Simulation summary

tetragonal HfFe4P2 (P42/mnm) by r2SCAN => density of states at the Fermi energy 0.56 per eV per atom
monoclinic NiAsTe4 (P2/m) by r2SCAN+rVV10 => density of states at the Fermi energy 0.58 per eV per atom
HfV4Ru5 (P4/mmm) by r2SCAN => density of states at the Fermi energy 0.92 per eV per atom
tetragonal CaFeRuSi2 (I-4m2) by r2SCAN => density of states at the Fermi energy 0.39 per eV per atom